Calculated properties

AsIn₄P₃ [P-43m, no. 215], substitutional bromine on the phosphorus site (Br(P)), atomically ordered alloy by r2SCAN+rVV10 -> Bader charge of the Br atom in charge state +2 -0.60 e
Zn-substituted GaP (F-43m, 1.56% Zn occupancy on the Ga site, 3.9×10²⁰ cm⁻³), periodically repeated neutral dopants, lattice constants fixed at the undoped r2SCAN values, no SOC by LAK on r2SCAN geometries (remark: not checked against measurements) -> scattering potential of the dopant for valence band holes (product of cell volume and r.m.s. matrix element, wave vector change 0.50 Å⁻¹, 0.20 eV from the band edge) 40 eV Å³